Calculated properties

Calculations on Au2AlGaS4 (I222) with revTPSS (remark: doubtful: it includes the strain energy of another functional's geometry) yield a mixing energy relative to AuAlS2 and AuGaS2 in the Ibam structure of 1.438 meV atom⁻¹.